Simulation summary

Within DFT-HSE06, the (11-20) surface of In3Al2P3Sb2 (R3m) (6.3 Å film) is found to have a calculated band gap of 0.94 eV.